Cd2Sn2S3Te (Pmmm)
functional: PET-OMat-S (machine-learned potential)
volume: 25 Å3/atom

wurtzite indium arsenide, biaxially strained by -3% in the (0001) plane, cell otherwise fixed
functional: DFT (PBEsol)
total energy per atom referenced to zero strain: 22.96 meV/atom
average in-plane stress (tensile positive): -4.624 GPa

ordered Ge0.25Si0.75 (#12)
functional: HSE06@PBE
calculated minimum direct band gap: 1.446 eV

Ba3V2O7 (#139)
functional: DFT (PBE)
K0: 111 GPa

Al2PCl2Br (#10)
functional: PBE+D3(BJ)
ρ_calc: 2.476 g cm⁻³
average nearest-neighbour interatomic distance: 2.263 angstrom
unit-cell edge length a: 6.676 angstrom
lattice parameter b: 3.746 angstrom
c-axis length: 12.85 angstrom
angle between the a and c axes of the conventional cell: 100.3 °

thallium chloride (TlCl) (#225)
functional: HSE06@PBE
calculated minimum direct band gap: 3.296 eV
measured: TlCl (Pm-3m): smallest direct gap 3.42 eV

HfPtS4 (#115)
functional: DFT (PBEsol)
ΔHf: -0.6 eV per atom

LiSbF2Br2 (#31)
functional: DFT-LDA
conduction-band effective mass: 1.05 m_0

tetragonal tungsten trioxide (#130)
functional: DFT (PBEsol)
remark: doubtful: it includes the strain energy of another functional's geometry
energy relative to the P-421m phase: 3.94 meV/atom

Cd3HgS3Se (#6)
functional: DFT (PBEsol)
conduction-band effective mass: 0.06 m_0

Sc5AlN6 (#12), under uniaxial strain of +2.25% in the [100] direction
functional: DFT (PBEsol)
remark: doubtful: the gap is so narrow that the bands may be crossed or inverted
calculated minimum direct band gap: 0.568 eV

Cs2HfBr3I3 (#160)
functional: r2SCAN meta-GGA
ΔHf: -1.8 eV per atom